[PBEsol on r2SCAN+rVV10 geometries] w-Al0.67Sc0.33N(0001) capacitor (Pt(111) electrodes, shorted, V = 0), 8 cation planes thick, ordered alloy with zigzag chains of the rarer cation, fcc Pt strained to fit the film, abrupt single-domain model, with 1/3 H added for each outermost cation at its top interface, polarized away from the top interface (remark: not checked against measurements; includes any change in the interface's reconstruction): energy change from the stoichiometric interface (relative to H2 at 0 K, uncorrected) = -0.58 eV per H added
[LDA on r2SCAN+rVV10 geometries] a shorted capacitor of wurtzite Al0.67Sc0.33N (0001) between Al(111) electrodes, 8 cation planes thick, ordered alloy with zigzag chains of the rarer cation, fcc Al strained to fit the film, abrupt single-domain model, with 1/3 H added for each outermost cation at its top interface, polarized away from the top interface (remark: not checked against measurements; an electrode reconstructed; an electrode reconstructed in the reference capacitor; includes any change in the interface's reconstruction): energy change from the stoichiometric interface (relative to H2 at 0 K, uncorrected) = -0.11 eV per H added
[PBEsol with a finer k-mesh on r2SCAN+rVV10 geometries] zero-bias MIM junction of FE Hf0.5Zr0.5O2(001) (Pca2_1) with W(110) on both sides, bcc tungsten constrained to the film's in-plane cell, ordered alloy 8 cationic layers thick, one domain, sharp interfaces, 1/2 surplus hydrogen per outer-layer cation on the top-electrode side, polarization defined against cubic fluorite and pointing away from that side (remark: not checked against measurements; includes any change in the interface's reconstruction): energy change from the stoichiometric interface (relative to H2 at 0 K, uncorrected) = -0.49 eV per H added